Simulation summary

interfacial nitrogen interstitial in coincidence-matched CoSi2(111)/3C-SiC(111) with Si termination on both slabs, 1 solute per 1.10 nm², 9:13 surface unit cell match, twist angle 13.9°, SiC strain 1.5% and 1.5%
functional: DFT (r2SCAN)
remark: not checked against measurements; an idealized interface, with no sites tried inside the SiC; includes a transfer of charge that parted faces wouldn't have
free-surface segregation energy from its most stable form, which pushes one Co off its site into an interstice, in bulk CoSi2 (negative if bound) (solute on the SiC fracture surface): -2.38 eV